Calculated properties

Calculations on CsBi2ClF6 (space group C2/m) with r²SCAN+rVV10 yield a calculated minimum vertical gap between the valence and conduction bands of 4.40 eV.